DFT results

We ran PBEsol on r2SCAN+rVV10 geometries on perovskite KTaO3 ((001) film at +1% biaxial strain, space group Amm2, pseudocubic axes a ≤ b) (remark: not checked against measurements) and found that its a-axis Born effective charge averaged over the K atoms is 1.16 e, its avg. K Born effective charge (BEC, bb component) is 1.16 e, its mean Born effective charge Z*cc of K is 1.16 e, its a-axis Born effective charge averaged over the Ta atoms is 8.34 e, its avg. Ta Born effective charge (BEC, bb component) is 8.34 e and its mean Born effective charge Z*cc of Ta is 8.71 e.